First-principles data

formula; symmetry; case; functional; result
half-Heusler MgPtSb; F-43m; (110) surface, 4.5 Å film; PET-OMAD-S (machine-learned potential); surface energy σ 0.93 J/m^2
Cu3Se2; P-421m; Cl substituting for Se, 12.5% Cl; WC; electronic density of states near the Fermi level (within about 0.4 eV) 0.485 states/eV per atom